Simulation summary

r²SCAN+rVV10 run on K₂CuZnSb₂ (potassium copper zinc antimonide) (No. 187) finished: modulus of elasticity in shear = 17 GPa, Young's modulus (Y) = 44 GPa